Computed values

InAl4P3As2 (I-4m2), on the lattice of InGa4P3As2 by PBEsol → wavenumber of the lowest-lying optical phonon at the Brillouin zone centre (negative if imaginary) 51.97 cm-1
SbVO4 (I41/amd) by SevenNet-l3i5 (machine-learned potential) → wavenumber of the lowest-lying optical phonon at the Brillouin zone centre (negative if imaginary) -132.4 cm-1